Relaxed structures from a DFT study of one NO molecule in porous organosilicate glass (SiCOH) with two methyl groups to three Si (modelled as Si27C18O45H54)

They can include metastable forms, forms that only their symmetry keeps from distorting, and reference structures, such as a clean host or a free molecule. Many lattices were held, and may come from another functional. Learned potentials proposed many of the starting structures, and made any amorphous part.

A cell of the film with one added NO (18 C, 54 H, 1 N, 46 O and 27 Si atoms, net moment 1 μB), relaxed in r2SCAN+rVV10:
146
Lattice="13.1147 -0.3886 -0.0922 -0.3884 13.3201 0.3641 -0.1153 0.3827 12.5071" pbc="T T T"
O 9.84 -0.207 -0.025
O 3.079 1.05 0.163
C 11.516 3.286 0.198
H 10.948 4.222 0.161
C 10.329 10.385 0.339
H 11.23 9.766 0.381
Si 10.768 12.171 0.447
Si 8.359 -0.147 0.642
N 12.082 7.208 0.626
Si 2.031 11.028 0.688
O 0.875 4.982 0.763
O 8.06 1.385 1.102
H 11.481 2.912 1.227
Si 2.307 5.616 1.188
H 9.678 10.09 1.169
O 1.712 9.595 1.336
Si 3.11 0.366 1.618
H 6.494 3.965 1.605
H 8.202 4.437 1.62
H 3.523 3.569 1.767
O 2.495 12.083 1.829
O 1.994 7.024 1.92
O 11.542 12.476 1.852
C 7.42 3.921 2.185
O 4.554 0.64 2.273
C 3.227 4.478 2.302
O 7.99 12.216 2.327
H 4.511 8.713 2.4
H 6.759 9.432 2.384
Si 7.901 2.179 2.512
Si 2.087 8.52 2.498
O 1.971 1.028 2.551
H 4.135 4.946 2.697
H 2.594 4.174 3.143
H 7.262 4.467 3.121
C 3.759 8.86 3.182
O 12.615 10.491 3.207
O 9.301 2.09 3.332
Si 11.818 11.901 3.329
O 6.771 1.43 3.425
H 8.216 9.319 3.384
C 7.19 9.703 3.352
Si 5.57 0.36 3.498
H 3.851 9.891 3.543
O 0.92 8.662 3.628
Si 7.233 11.524 3.591
O 5.734 12.162 3.711
H 11.452 6.331 3.865
Si 1.209 1.04 3.973
H 4.001 8.184 4.008
H 6.615 9.203 4.136
O 10.448 11.634 4.132
O 12.685 12.956 4.188
O 0.658 2.522 4.31
Si 0.223 9.912 4.377
H 9.964 6.949 4.61
C 10.922 6.46 4.815
O 4.838 0.555 4.918
Si 9.875 1.986 4.851
O 11.288 2.781 4.88
O 8.01 11.895 4.972
O 1.351 10.785 5.144
O 10.174 0.437 5.238
O 2.207 0.598 5.157
H 10.725 5.462 5.218
H 2.854 6.065 5.191
O 12.26 8.933 5.333
Si 12.814 2.698 5.422
Si 9.56 12.165 5.394
H 8.514 3.782 5.836
O 0.155 4.609 5.818
Si 3.595 0.235 5.908
H 7.728 2.204 6.018
Si 11.929 7.468 5.971
C 8.692 2.724 6.055
H 3.106 4.675 6.25
C 2.725 5.702 6.216
H 2.419 8.407 6.277
O 0.249 7.155 6.418
Si 2.069 10.789 6.605
O 3.192 11.962 6.603
H 12.714 0.608 6.744
Si 0.946 5.712 6.693
H 3.946 9.211 6.679
H 9.865 10.195 6.822
C 12.956 1.658 6.94
H 3.342 6.313 6.881
C 2.879 9.161 6.919
C 10.01 11.274 6.934
H 9.079 2.654 7.076
H 11.067 11.438 7.173
H 3.717 2.273 7.284
H 0.856 2.085 7.443
O 11.128 7.73 7.363
C 3.771 1.195 7.464
H 12.275 2.021 7.719
O 0.915 11.152 7.7
H 9.415 11.623 7.784
H 4.734 0.984 7.941
H 2.766 8.821 7.953
H 2.977 0.929 8.171
O 0.791 5.365 8.28
Si 11.495 7.954 8.934
H 4.724 10.09 8.89
H 4.668 7.217 9.06
O 12.466 9.241 9.085
Si 0.468 10.776 9.207
H 4.43 11.761 9.378
H 4.392 5.537 9.54
O 12.282 6.642 9.477
H 9.412 9.082 9.53
H 2.441 3.529 9.589
Si 0.456 6.074 9.7
H 9.278 7.33 9.751
C 4.588 10.745 9.754
C 4.545 6.551 9.921
C 9.941 8.191 9.881
O -0.154 12.091 9.916
H 3.873 2.567 10.018
O 1.765 10.273 10.02
O 1.731 6.956 10.168
H 5.517 10.743 10.332
C 3.026 3.128 10.423
H 5.481 6.565 10.487
O 1.317 0.862 10.681
O 0.12 4.907 10.752
Si 3.181 10.216 10.81
H 10.14 8.31 10.95
H 3.424 3.969 11.002
Si 3.139 7.122 10.968
H 6.96 0.298 11.054
O 3.361 8.691 11.338
Si -0.035 12.91 11.303
Si 2.001 2.08 11.524
O 11.621 12.991 11.716
H 9.693 10.549 11.908
H 6.786 11.961 12.004
H 10.899 2.935 12.067
O 3.098 11.221 12.096
O 0.835 2.911 12.277
Si 0.021 4.319 12.271
O 12.689 7.842 12.253
C 6.58 12.991 12.315
O 3.082 6.272 12.351
O 0.582 11.953 12.462
H 5.577 13.014 12.754

A cell of the film with one added NO (18 C, 54 H, 1 N, 46 O and 27 Si atoms, net moment 1 μB), relaxed in r2SCAN+rVV10:
146
Lattice="13.1147 -0.3886 -0.0922 -0.3884 13.3201 0.3641 -0.1153 0.3827 12.5071" pbc="T T T"
O 9.834 -0.269 -0.022
C 11.534 3.261 0.054
O 3.101 1.024 0.19
C 10.481 10.372 0.346
H 11.423 9.817 0.4
Si 10.812 12.182 0.448
O 0.831 5.049 0.698
Si 2.017 11.044 0.693
Si 7.965 13.074 1.012
O 8.021 1.271 1.129
H 11.462 2.922 1.093
O 12.014 7.273 1.071
Si 2.275 5.644 1.155
H 9.847 10.04 1.176
O 1.666 9.597 1.294
H 7.966 4.337 1.528
Si 3.117 0.349 1.65
H 6.293 3.752 1.579
H 3.447 3.562 1.697
O 1.965 7.033 1.921
O 2.449 12.073 1.87
O 11.57 12.535 1.85
C 7.235 3.793 2.135
C 3.163 4.464 2.249
O 4.574 0.568 2.299
H 4.499 8.739 2.278
O 7.998 12.093 2.314
Si 7.839 2.101 2.515
Si 2.077 8.544 2.464
H 6.786 9.298 2.452
O 2.008 1.06 2.583
H 4.074 4.909 2.663
H 2.517 4.153 3.078
H 7.065 4.365 3.053
C 3.774 8.885 3.086
O 12.662 10.553 3.19
O 9.257 2.138 3.307
Si 11.846 11.951 3.326
H 8.255 9.23 3.438
C 7.224 9.601 3.407
H 3.879 9.915 3.447
Si 5.575 0.245 3.527
O 6.785 1.31 3.485
O 0.956 8.706 3.633
Si 7.252 11.428 3.599
O 5.745 12.052 3.709
H 4.044 8.207 3.902
Si 1.228 1.086 3.995
H 11.274 6.306 4.006
O 10.477 11.664 4.121
H 6.663 9.116 4.21
O 0.687 2.574 4.327
O -0.42 13.402 4.289
Si 0.237 9.953 4.362
Si 9.856 2.013 4.815
O 11.283 2.782 4.812
H 9.851 7.026 4.785
O 4.827 0.397 4.941
H 2.719 6.156 4.993
C 10.803 6.517 4.972
O 8.033 11.839 4.967
O 10.126 0.459 5.195
O 2.209 0.639 5.19
O 1.346 10.816 5.172
O 12.235 8.972 5.272
Si 12.791 2.737 5.405
Si 9.573 12.177 5.379
H 10.597 5.556 5.452
H 8.529 3.824 5.824
O 0.081 4.66 5.815
Si 3.575 0.233 5.959
H 7.743 2.249 6.039
C 8.709 2.766 6.045
H 3.032 4.718 5.967
C 2.671 5.752 6.01
Si 11.905 7.557 6.009
H 2.396 8.407 6.324
O 0.215 7.208 6.412
Si 0.936 5.765 6.628
H 3.353 6.324 6.645
H 3.925 9.252 6.618
H 12.691 0.649 6.731
Si 2.003 10.777 6.66
O 3.068 11.997 6.776
C 12.911 1.703 6.929
C 2.878 9.178 6.93
H 9.915 10.253 6.861
C 10.062 11.334 6.935
H 9.123 2.701 7.057
H 11.125 11.504 7.141
H 3.834 2.347 7.199
C 3.829 1.28 7.445
O 11.191 7.93 7.421
H 0.801 2.148 7.454
H 12.209 2.057 7.692
O 0.772 11.006 7.707
H 9.488 11.711 7.788
H 4.784 1.044 7.926
H 2.843 8.848 7.972
H 3.03 1.102 8.174
O 0.909 5.42 8.223
H 4.721 10.211 8.882
H 4.663 7.248 9.044
Si 11.518 7.963 9.014
Si 0.454 10.776 9.273
O 12.29 6.589 9.398
O 12.479 9.222 9.367
H 4.353 5.573 9.52
H 4.564 11.849 9.522
H 2.575 3.538 9.624
Si 0.506 6.086 9.646
H 9.291 7.24 9.712
H 9.404 9.007 9.655
C 4.653 10.796 9.804
C 4.529 6.582 9.903
C 9.938 8.094 9.939
O -0.139 12.146 9.903
O 1.829 10.381 10.012
H 3.975 2.543 10.078
O 1.721 7.025 10.16
H 5.59 10.672 10.355
C 3.134 3.122 10.469
H 5.467 6.573 10.467
O 1.342 0.913 10.679
O 0.213 4.879 10.669
Si 3.223 10.275 10.832
H 6.969 0.195 11.048
Si 3.135 7.172 10.954
H 10.103 8.117 11.02
H 3.539 3.953 11.056
O 3.374 8.736 11.33
Si -0.017 12.965 11.291
Si 2.061 2.096 11.545
O 11.641 13.05 11.713
H 10.976 2.869 11.927
H 9.866 10.496 11.914
H 6.812 11.861 11.995
O 3.122 11.253 12.138
Si 0.052 4.336 12.199
O 0.917 2.962 12.295
O 3.069 6.318 12.336
C 6.59 12.886 12.308
O 0.596 11.996 12.44
H 10.824 4.557 12.458
N 12.368 7.33 12.561
H 5.583 12.894 12.739

A cell of the film with one added NO (18 C, 54 H, 1 N, 46 O and 27 Si atoms, net moment 1 μB), relaxed in r2SCAN+rVV10:
146
Lattice="13.1147 -0.3886 -0.0922 -0.3884 13.3201 0.3641 -0.1153 0.3827 12.5071" pbc="T T T"
O 9.872 -0.231 -0.017
O 3.113 1.016 0.171
C 10.475 10.396 0.337
H 11.398 9.81 0.4
Si 10.838 12.201 0.441
Si 8.374 -0.211 0.615
O 0.787 5.048 0.644
Si 2.04 11.047 0.688
H 11.436 2.852 1.006
O 8.037 1.299 1.116
Si 2.219 5.636 1.134
H 9.819 10.083 1.157
O 1.67 9.606 1.291
Si 3.113 0.356 1.638
H 6.376 3.824 1.602
H 8.067 4.355 1.56
H 3.377 3.555 1.706
O 11.611 12.547 1.836
O 1.901 7.033 1.882
O 2.476 12.074 1.865
C 7.319 3.827 2.159
C 3.088 4.462 2.25
O 4.549 0.612 2.315
H 4.477 8.665 2.285
O 7.979 12.103 2.262
Si 2.049 8.529 2.45
H 6.758 9.321 2.428
O 1.973 1.051 2.545
Si 7.869 2.111 2.513
H 3.997 4.908 2.668
H 2.436 4.157 3.074
H 7.165 4.392 3.084
C 3.749 8.833 3.086
O 12.656 10.558 3.192
O 9.282 2.085 3.314
Si 11.852 11.962 3.317
H 8.227 9.245 3.414
C 7.2 9.626 3.381
H 3.872 9.863 3.44
Si 5.575 0.277 3.518
O 6.783 1.341 3.463
O 0.925 8.701 3.614
Si 7.238 11.454 3.558
O 5.734 12.085 3.671
H 3.997 8.156 3.911
Si 1.227 1.088 3.975
H 11.26 6.311 4.011
O 10.461 11.692 4.082
H 6.634 9.151 4.187
O 0.686 2.575 4.308
O -0.421 13.401 4.301
Si 0.232 9.954 4.359
Si 9.866 1.992 4.831
O 11.287 2.772 4.827
H 9.847 7.039 4.804
O 8.02 11.877 4.92
O 4.857 0.42 4.95
H 2.734 6.168 4.967
C 10.798 6.526 4.98
O 10.14 0.444 5.24
O 2.234 0.649 5.151
O 1.359 10.802 5.157
O 12.231 8.983 5.278
Si 12.804 2.744 5.394
Si 9.562 12.173 5.356
H 10.592 5.566 5.464
H 8.507 3.806 5.794
O 0.091 4.674 5.776
Si 3.587 0.244 5.943
H 3.044 4.726 5.937
H 7.749 2.224 6.048
C 8.705 2.758 6.04
C 2.683 5.761 5.983
Si 11.912 7.562 6.009
H 2.433 8.412 6.309
O 0.23 7.219 6.389
Si 0.946 5.773 6.596
H 3.364 6.329 6.622
H 3.953 9.265 6.624
Si 2.022 10.78 6.643
H 12.741 0.669 6.74
H 9.916 10.178 6.739
O 3.082 12.004 6.746
C 12.948 1.728 6.929
C 2.903 9.184 6.922
C 10.022 11.258 6.878
H 9.125 2.723 7.051
H 11.069 11.452 7.139
H 3.809 2.351 7.201
C 3.809 1.283 7.44
O 11.21 7.917 7.431
H 0.837 2.193 7.455
H 12.236 2.082 7.684
O 0.795 11.017 7.693
H 9.399 11.566 7.723
H 4.759 1.05 7.932
H 2.856 8.851 7.964
H 3.003 1.094 8.158
O 0.911 5.419 8.187
H 4.765 10.161 8.903
Si 11.549 7.961 9.021
H 4.7 7.251 9.075
O 9.623 0.233 9.236
N 10.112 1.285 9.336
Si 0.485 10.779 9.259
O 12.307 6.581 9.419
O 12.531 9.209 9.353
H 4.404 5.571 9.543
H 4.645 11.803 9.543
H 2.601 3.54 9.61
Si 0.52 6.064 9.622
H 9.466 9.042 9.699
H 9.318 7.278 9.754
C 4.702 10.746 9.825
C 4.559 6.582 9.931
O -0.127 12.139 9.894
C 9.986 8.118 9.969
O 1.869 10.403 9.992
H 4.001 2.546 10.069
O 1.742 6.995 10.138
H 5.627 10.594 10.387
C 3.157 3.123 10.456
H 5.487 6.584 10.511
O 1.366 0.911 10.649
O 0.228 4.838 10.62
Si 3.246 10.262 10.834
H 7.005 0.324 11.014
H 3.557 3.952 11.05
Si 3.14 7.155 10.957
H 10.179 8.136 11.046
O 3.356 8.721 11.337
Si 0.008 12.965 11.278
Si 2.079 2.092 11.524
O 11.668 13.056 11.701
H 10.992 2.809 11.828
H 9.862 10.536 11.899
H 6.887 11.962 11.855
O 3.147 11.242 12.139
Si 0.045 4.309 12.154
C 6.636 12.959 12.232
O 0.931 2.95 12.275
O 3.051 6.302 12.337
H 10.8 4.488 12.372
O 0.625 12.005 12.429
C 11.408 3.585 12.479
H 5.626 12.916 12.654

A cell of the film with one added NO (18 C, 54 H, 1 N, 46 O and 27 Si atoms, net moment 1 μB), relaxed in r2SCAN+rVV10:
146
Lattice="13.1147 -0.3886 -0.0922 -0.3884 13.3201 0.3641 -0.1153 0.3827 12.5071" pbc="T T T"
O 3.147 1.03 0.159
C 10.478 10.425 0.261
H 11.397 9.838 0.361
Si 10.829 12.226 0.426
Si 8.383 -0.18 0.597
O 0.821 5.057 0.647
Si 2.056 11.07 0.69
H 11.488 2.829 1.023
H 9.775 10.091 1.033
O 8.07 1.322 1.136
Si 2.25 5.659 1.13
O 1.691 9.628 1.292
Si 3.125 0.38 1.63
H 3.431 3.591 1.701
H 6.416 3.843 1.667
H 8.11 4.368 1.655
O 1.923 7.054 1.876
O 2.496 12.096 1.867
O 11.532 12.549 1.863
C 7.353 3.828 2.233
C 3.13 4.492 2.246
O 8.027 12.113 2.228
O 4.55 0.642 2.327
H 4.485 8.698 2.319
H 6.786 9.333 2.317
O 1.967 1.079 2.514
Si 2.056 8.549 2.452
Si 7.893 2.102 2.552
H 4.033 4.947 2.668
H 2.478 4.178 3.067
C 3.746 8.853 3.113
H 7.192 4.371 3.17
O 12.641 10.568 3.188
H 8.258 9.244 3.296
C 7.228 9.617 3.276
Si 11.832 11.968 3.334
O 9.299 2.05 3.362
Si 5.589 0.249 3.501
O 6.797 1.315 3.477
H 3.861 9.88 3.479
Si 7.254 11.441 3.494
O 0.916 8.713 3.602
O 5.747 12.068 3.58
H 3.987 8.168 3.933
Si 1.238 1.096 3.954
H 11.165 6.287 4.058
H 6.669 9.117 4.072
O 10.477 11.683 4.152
O 0.707 2.579 4.322
O -0.417 13.418 4.282
Si 0.206 9.952 4.351
O 4.884 0.324 4.944
Si 9.864 1.959 4.886
O 11.302 2.703 4.884
H 9.779 7.016 4.895
O 8 11.845 4.882
H 2.705 6.168 4.952
C 10.74 6.511 5.041
O 2.266 0.635 5.103
O 12.194 8.964 5.247
O 1.317 10.797 5.175
O 10.087 0.407 5.314
Si 12.827 2.718 5.425
Si 9.52 12.141 5.387
H 10.558 5.557 5.545
H 8.549 3.819 5.817
O 0.074 4.659 5.802
Si 3.596 0.216 5.924
H 3.024 4.73 5.924
C 2.662 5.764 5.969
Si 11.886 7.563 6.017
H 7.738 2.263 6.067
C 8.71 2.767 6.074
H 2.391 8.407 6.323
O 0.203 7.213 6.379
Si 0.931 5.775 6.598
H 3.347 6.335 6.601
H 3.906 9.261 6.653
H 9.892 10.123 6.736
Si 1.976 10.774 6.662
H 12.794 0.65 6.781
O 3.04 11.993 6.769
C 2.854 9.177 6.943
C 9.9 11.202 6.918
C -0.09 2.095 7.047
H 3.849 2.347 7.137
H 9.107 2.724 7.093
H 10.893 11.463 7.3
C 3.839 1.284 7.397
H 0.934 2.156 7.431
O 11.218 7.955 7.446
H 12.359 2.069 7.746
O 0.747 11.013 7.71
H 9.164 11.423 7.698
H 4.793 1.051 7.884
H 2.8 8.839 7.983
H 3.04 1.118 8.127
O 0.915 5.444 8.195
H 4.726 10.217 8.866
O 10.189 0.784 9.044
H 4.68 7.279 9.045
Si 11.539 7.978 9.04
Si 0.459 10.796 9.285
O 12.304 6.599 9.423
O 12.504 9.23 9.404
H 4.393 5.599 9.518
H 4.628 11.848 9.537
H 2.632 3.56 9.6
Si 0.522 6.089 9.628
H 9.305 7.265 9.735
H 9.437 9.031 9.709
N 9.238 13.139 9.74
C 4.684 10.787 9.799
C 4.553 6.61 9.903
O -0.144 12.163 9.914
H 4.028 2.551 10.036
C 9.963 8.107 9.971
O 1.852 10.428 10.004
O 1.739 7.024 10.146
H 5.619 10.621 10.341
C 3.194 3.133 10.438
H 5.489 6.614 10.469
O 1.4 0.925 10.639
O 0.233 4.861 10.626
Si 3.243 10.292 10.825
Si 3.147 7.183 10.948
H 6.947 0.422 11.048
H 3.608 3.955 11.031
H 10.142 8.112 11.05
O 3.367 8.75 11.323
Si 0.023 12.998 11.289
Si 2.117 2.106 11.509
O 11.706 13.12 11.739
H 11.03 2.805 11.844
H 9.923 10.593 11.788
H 6.846 12.046 11.815
O 3.158 11.267 12.135
Si 0.076 4.32 12.158
C 6.606 13.026 12.239
O 0.973 2.969 12.26
O 3.075 6.329 12.328
O 9.747 0.177 12.426
H 10.827 4.476 12.412
O 0.64 12.033 12.438
C 11.446 3.577 12.5
H 5.61 12.965 12.692

A cell of the film with one added NO (18 C, 54 H, 1 N, 46 O and 27 Si atoms, net moment 1 μB), relaxed in r2SCAN+rVV10:
146
Lattice="13.1147 -0.3886 -0.0922 -0.3884 13.3201 0.3641 -0.1153 0.3827 12.5071" pbc="T T T"
O 9.825 -0.285 -0.033
O 3.101 1.018 0.183
C 10.456 10.357 0.335
H 11.383 9.777 0.404
Si 10.803 12.165 0.434
O 0.842 5.082 0.646
Si 2.022 11.049 0.685
H 11.463 2.938 1.039
Si 7.964 13.089 1.016
O 8.05 1.298 1.121
Si 2.278 5.658 1.139
H 9.799 10.044 1.154
O 1.673 9.599 1.283
Si 3.122 0.349 1.645
H 6.375 3.817 1.586
H 8.063 4.36 1.561
H 3.432 3.564 1.67
O 11.566 12.521 1.833
O 1.964 7.04 1.916
O 2.455 12.072 1.867
C 7.312 3.827 2.152
C 3.145 4.46 2.231
O 4.579 0.573 2.29
H 4.49 8.739 2.307
O 7.992 12.128 2.335
H 6.748 9.348 2.406
Si 7.871 2.115 2.514
Si 2.068 8.548 2.46
O 2.013 1.06 2.579
H 4.054 4.896 2.658
H 2.491 4.141 3.049
H 7.145 4.39 3.076
C 3.755 8.894 3.105
O 12.66 10.559 3.198
O 9.28 2.107 3.321
Si 11.839 11.956 3.316
H 8.217 9.234 3.386
C 7.191 9.62 3.367
Si 5.579 0.279 3.527
O 6.789 1.341 3.465
H 3.858 9.925 3.459
O 0.93 8.706 3.613
Si 7.243 11.44 3.606
O 5.745 12.081 3.744
H 11.311 6.349 3.944
H 4.012 8.221 3.93
Si 1.23 1.08 3.99
O 10.468 11.676 4.108
H 6.626 9.119 4.158
O 12.682 13.027 4.18
O 0.704 2.569 4.341
Si 0.24 9.958 4.364
H 9.873 7.022 4.739
Si 9.861 1.989 4.835
O 11.294 2.747 4.839
O 4.826 0.473 4.934
H 2.7 6.136 4.923
C 10.832 6.523 4.913
O 8.038 11.799 4.979
O 10.107 0.436 5.236
O 2.2 0.601 5.181
O 1.371 10.804 5.158
O 12.248 8.981 5.29
Si 12.804 2.714 5.424
H 10.641 5.544 5.363
Si 9.575 12.155 5.386
H 8.577 3.836 5.833
O 0.081 4.639 5.839
Si 3.581 0.24 5.946
H 3.042 4.708 5.903
C 2.678 5.741 5.945
H 7.722 2.294 5.995
C 8.707 2.769 6.044
Si 11.919 7.544 5.985
H 2.405 8.403 6.333
O 0.232 7.199 6.377
Si 0.958 5.76 6.604
H 3.372 6.321 6.559
H 3.944 9.232 6.612
Si 2.045 10.783 6.639
H 12.71 0.618 6.737
O 3.133 11.987 6.722
H 9.942 10.213 6.84
C 12.93 1.672 6.942
C 2.897 9.174 6.928
C 10.106 11.292 6.916
H 9.084 2.674 7.068
H 11.18 11.445 7.076
H 3.736 2.338 7.222
O 11.191 7.87 7.403
C 3.778 1.269 7.452
H 0.82 2.114 7.468
H 12.226 2.019 7.707
O 0.833 11.058 7.696
N 6.852 13.258 7.737
H 9.577 11.668 7.797
H 4.74 1.067 7.933
H 2.862 8.856 7.975
H 2.982 1.045 8.172
O 0.968 5.451 8.205
O 7.322 12.868 8.73
H 4.717 10.293 8.848
H 4.705 7.232 9.041
Si 11.544 7.958 8.988
Si 0.476 10.791 9.248
O 12.492 9.239 9.283
O 12.342 6.608 9.409
H 4.402 5.564 9.544
H 4.506 11.917 9.511
H 2.592 3.532 9.616
Si 0.556 6.096 9.632
H 9.441 9 9.673
H 9.336 7.233 9.752
C 4.638 10.863 9.778
C 4.575 6.579 9.911
C 9.986 8.091 9.948
O -0.125 12.148 9.895
O 1.827 10.365 10.014
H 3.984 2.526 10.072
O 1.766 7.03 10.166
H 5.584 10.769 10.318
C 3.147 3.112 10.462
H 5.515 6.583 10.472
O 0.253 4.871 10.63
O 1.333 0.921 10.676
Si 3.233 10.291 10.817
H 3.559 3.94 11.05
Si 3.183 7.184 10.955
H 10.19 8.127 11.022
H 6.923 0.231 11.084
O 3.427 8.754 11.304
Si -0.017 12.965 11.286
Si 2.065 2.096 11.539
O 11.633 13.032 11.7
H 10.998 2.887 11.868
H 9.848 10.491 11.896
H 6.777 11.89 12.003
O 3.125 11.261 12.128
Si 0.073 4.35 12.167
O 0.932 2.974 12.291
O 3.107 6.349 12.346
C 6.563 12.911 12.336
H 10.839 4.574 12.398
O 0.599 12.002 12.437
C 11.433 3.661 12.508
H 5.566 12.915 12.79

A cell of the film with one added NO (18 C, 54 H, 1 N, 46 O and 27 Si atoms, net moment 1 μB), relaxed in r2SCAN+rVV10:
146
Lattice="13.1147 -0.3886 -0.0922 -0.3884 13.3201 0.3641 -0.1153 0.3827 12.5071" pbc="T T T"
O 9.826 -0.282 0
O 3.092 1.016 0.195
H 11.361 9.769 0.428
C 10.438 10.356 0.372
Si 10.801 12.163 0.445
O 0.824 5.071 0.651
Si 2.011 11.035 0.681
H 11.441 2.935 1.036
Si 7.96 13.085 1.039
O 8.03 1.296 1.128
Si 2.263 5.648 1.139
H 9.795 10.058 1.208
O 1.674 9.584 1.28
Si 3.129 0.332 1.65
H 6.363 3.82 1.603
H 8.053 4.352 1.552
H 3.425 3.556 1.663
O 11.591 12.529 1.826
O 1.954 7.027 1.923
O 2.437 12.062 1.863
C 7.307 3.828 2.157
C 3.139 4.451 2.226
O 4.601 0.528 2.27
H 4.494 8.727 2.288
O 7.978 12.139 2.368
Si 7.86 2.115 2.521
Si 2.072 8.537 2.461
H 6.758 9.355 2.454
O 2.049 1.049 2.612
H 4.049 4.889 2.649
H 2.49 4.13 3.047
H 7.155 4.399 3.079
C 3.765 8.879 3.091
O 12.67 10.56 3.192
O 9.274 2.103 3.321
Si 11.855 11.959 3.309
H 8.227 9.241 3.436
C 7.202 9.627 3.415
H 3.87 9.91 3.449
Si 5.573 0.277 3.539
O 6.777 1.346 3.476
O 0.945 8.709 3.623
Si 7.252 11.449 3.65
O 5.753 12.08 3.812
H 4.029 8.204 3.913
Si 1.231 1.09 4.002
H 11.334 6.346 3.956
O 10.476 11.682 4.091
H 6.635 9.129 4.207
O 0.691 2.583 4.314
O -0.422 13.415 4.273
Si 0.251 9.965 4.363
H 9.893 7.035 4.732
Si 9.87 1.998 4.832
O 11.292 2.777 4.827
O 4.784 0.499 4.922
C 10.848 6.533 4.919
H 2.73 6.16 4.953
O 8.064 11.813 5.014
O 10.145 0.449 5.228
O 2.17 0.641 5.229
O 1.377 10.82 5.154
O 12.257 8.994 5.29
Si 12.806 2.749 5.401
H 10.646 5.56 5.377
Si 9.611 12.168 5.385
H 8.578 3.831 5.837
O 0.093 4.677 5.792
H 3.056 4.728 5.931
Si 3.564 0.265 5.962
H 7.737 2.28 6.014
C 8.718 2.766 6.05
C 2.691 5.761 5.973
Si 11.928 7.56 5.991
H 2.453 8.426 6.3
O 0.244 7.222 6.396
Si 0.96 5.776 6.602
H 3.375 6.337 6.6
H 3.972 9.284 6.607
Si 2.044 10.795 6.639
O 3.111 12.014 6.741
H 12.712 0.68 6.762
H 10.004 10.224 6.833
C 12.944 1.736 6.937
C 2.924 9.198 6.912
C 10.168 11.303 6.905
H 11.244 11.458 7.046
H 9.107 2.674 7.069
H 3.775 2.362 7.235
H 0.84 2.18 7.447
O 11.192 7.887 7.404
O 6.508 13.007 7.449
C 3.793 1.293 7.467
H 12.254 2.109 7.703
O 0.818 11.036 7.689
H 9.658 11.68 7.797
H 4.746 1.071 7.956
H 2.885 8.863 7.953
H 2.99 1.088 8.184
O 0.941 5.432 8.197
N 7.34 12.887 8.256
H 4.759 10.228 8.885
H 4.683 7.221 9.036
Si 11.54 7.954 8.993
Si 0.474 10.78 9.246
O 12.499 9.224 9.302
O 12.321 6.592 9.404
H 4.381 5.554 9.542
H 4.513 11.874 9.47
H 2.572 3.522 9.626
Si 0.537 6.082 9.627
H 9.328 7.236 9.748
H 9.438 9.003 9.676
C 4.651 10.835 9.788
C 4.555 6.57 9.907
C 9.979 8.092 9.949
O -0.128 12.141 9.887
O 1.836 10.368 9.999
H 3.971 2.527 10.087
O 1.748 7.02 10.153
H 5.587 10.778 10.351
C 3.128 3.107 10.473
H 5.496 6.574 10.466
O 0.242 4.861 10.632
O 1.323 0.905 10.69
Si 3.233 10.282 10.816
Si 3.161 7.174 10.949
H 10.18 8.123 11.024
H 6.952 0.185 11.085
H 3.532 3.939 11.061
O 3.406 8.743 11.306
Si -0.028 12.948 11.285
Si 2.051 2.086 11.55
O 11.618 13.01 11.693
H 10.981 2.881 11.865
H 9.808 10.483 11.947
H 6.803 11.856 12.04
O 3.117 11.254 12.126
Si 0.057 4.341 12.169
O 0.913 2.963 12.298
O 3.083 6.339 12.34
C 6.579 12.882 12.348
H 10.823 4.569 12.393
O 0.585 11.975 12.43
C 11.415 3.656 12.505
H 5.574 12.892 12.785
